First-principles data

According to HSE06, a neutral rhodium-site vacancy (V$_{\mathrm{Rh}}$) (next to 4 Ni and 8 Rh) in Rh$_3$Ni$_2$ in No. 139 (25-atom supercell, Ni-rich conditions) (remark: doubtful: it includes the strain energy of another functional's geometry) has a defect formation enthalpy ΔH$_f$ of 2.1 eV.
At the r2SCAN level, Mg$_2$ZrTiO$_6$ in No. 146 shows a photon energy at which the absorption coefficient reaches 10 μm⁻¹ of 4.221 eV, an optical reflectivity at a wavelength of 589 nm of 13.93 %, a real refractive index (589 nm) of 2.191, an Im(ñ) at 589 nm of 0.000, a real refractive index (193 nm) of 2.285 and an Im(ñ) at 193 nm of 1.087.
At the HSE06 level, the (010) surface of YSbS$_3$ in No. 11 (6.1 Å thin film) shows an avg. NN distance r$_{NN}$ of 2.502 Å, a slab thickness d between the centres of the outermost atoms of 7.400 Å and a shortest interatomic contact of 2.388 Å.
According to PBEsol, the (10$\bar{1}$0) surface of LiSbF$_6$ in No. 148 (4.5 Å thin film) has a computed electronic band gap of 1.3 eV.
According to BEEF-vdW, neutral antisite ruthenium on the copper sublattice (Ru$_{\mathrm{Cu}}$) in RuCo$_2$Cu in No. 123 (32-atom supercell, referenced to the pure elements) (remark: doubtful: it includes the strain energy of another functional's geometry) has a defect formation enthalpy ΔH$_f$ of 0.0 eV.
At the r2SCAN level, substitutional cadmium on the aluminum site (Cd$_{\mathrm{Al}}$) in ScAgCuAl in No. 216 (substitution level 1/8) shows a substitution energy E$_{sub}$ of 0.6 eV.
According to PBEsol+DMFT, Fe6B2Ge in Immm has a long-time d-shell moment in the paramagnet (maximum over sites) of 1.089 Bohr magnetons and a largest instantaneous d-electron local moment of 2.012 Bohr magnetons.
According to EV93, the (110) surface of ordered Sn$_{0.25}$Ge$_{0.75}$ in No. 25 (H-passivated thin film, t = 10.6 Å) has an electron affinity χ of 3.2 eV.
At the r2SCAN+SOC level, the (101) surface of NbRu3Ge2 in P4/mmm (11.4 Å film) shows a density of electronic states g(E) within roughly 0.2 eV on either side of the Fermi level of 0.516 states/eV per atom.
According to HSE06, substitutional copper on the zinc site (Cu$_{\mathrm{Zn}}$) (3-fold site) in MgZn$_2$WO$_6$ in No. 146 (substitution level 1/8) (remark: doubtful) has a computed largest energy gap near the Fermi level of 2.932 eV.
According to PBEsol, Ru$_2$Rh$_2$Co in No. 71 has a length of lattice vector a of 2.639 Å, a b of 3.695 Å, a lattice constant c of 13.14 Å, a density ρ of 12.10 g/cm^3, an avg. NN distance r$_{NN}$ of 2.532 Å and a mean bond length at the Rh site for 12-fold coordination of 2.656 Å.
According to SevenNet-0 (machine-learned potential), Ta$_4$C$_2$SbAs in No. 187 has a G$_H$ of 48.63 GPa, a modulus of elasticity (Hill average) of 133.9 GPa, an elastic stiffness constant C$_{11}$ of 262.7 GPa, an elastic stiffness constant C$_{12}$ of 163.6 GPa, an elastic stiffness constant C$_{13}$ of 138.9 GPa and an elastic stiffness constant C$_{33}$ of 235.0 GPa.
According to MS-B86bl, the (110) surface of RuPt$_4$Pd in No. 123 (7.7 Å thin film) has a density of electronic states g(E) within roughly 0.2 eV on either side of the Fermi level of 1.397 states/eV per atom.
According to LDA, a Bi substitutional on Al in cubic Al1 Nb1 Ru2 in Fm-3m (1 out of 8) has a substitution energy E$_{sub}$ of 3.6 eV.
At the PBEsol level, LiZnCdGaSe$_4$ in No. 82 shows an E$_f$ of -0.7 eV atom⁻¹.
According to r2SCAN, Pd$_2$AuCu$_3$ in No. 123 has an E$_f$ of -0.1 eV atom⁻¹.
According to r2SCAN, a neutral titanium-site vacancy (V$_{\mathrm{Ti}}$) in TiMo$_3$ in No. 65 (36-atom supercell) has an average outward relaxation of the first-neighbor shell around the defect of -0.088 Å and a maximum host-atom displacement Δr$_{max}$ of 0.138 Å.
According to BLYP+D3(BJ), the (100) surface of RbCa2Cl5 in Immm (8.4 Å film) has an IP of 6.2 eV.
At the WC level, neutral antisite germanium on the niobium sublattice (Ge$_{\mathrm{Nb}}$) (6-fold site) in Nb$_3$Ge$_2$ in No. 127 (30-atom supercell, Ge-rich conditions) (remark: doubtful: it includes the strain energy of another functional's geometry) shows a defect formation enthalpy ΔH$_f$ of 1.5 eV.
At the AM05 level, a neutral nickel-site vacancy (V$_{\mathrm{Ni}}$) (next to 8 Al, 2 Co and 4 Rh) in Rh$_3$CoNi$_3$Al$_7$ in No. 1 (28-atom supercell) shows a density of electronic states g(E) within roughly 0.4 eV on either side of the Fermi level of 0.459 states/eV per atom.
According to BEEF-vdW, the (100) surface of WPtCu in P4/nmm (4.1 Å film) has a work function of 4.8 eV.
According to HISS, Co5Ag3 in Cmmm has a computed electronic band gap of 0.0 eV.
According to r2SCAN, EuOBr in No. 129 (remark: doubtful: it includes the strain energy of another functional's geometry) has an E$_f$ of -2.8 eV atom⁻¹.
According to PBEsol, substitutional tantalum on the indium site (Ta$_{\mathrm{In}}$) in roquesite (CuInS$_2$) (substitution level 1/8) (remark: doubtful: the moment doesn't fit the electron count, so bands are partly filled on this k-mesh) has a M$_{tot}$ per cell of 1.778 Bohr magnetons and a maximum site-projected spin moment of 0.745 Bohr magnetons.